Computed values

| Compound | Case | Functional | Remark | ASR (area-specific resistance) [fΩ m²] | R̄ [%] | Conductance per area from the Landauer formula [×10¹⁵ S/m²] |
|---|---|---|---|---|---|---|
| bcc W(001)/W(001) interface with 8.3 × 10¹⁴ Cl atoms/cm² between the two sides | from bottom to top, no twist between close-packed directions | PBEsol + spin-orbit coupling + Landauer transport | the same calculation in r2SCAN missed its lab check on sharp joins of pure metals; an idealized interface | 1.98 | 61.9 | 0.3126 |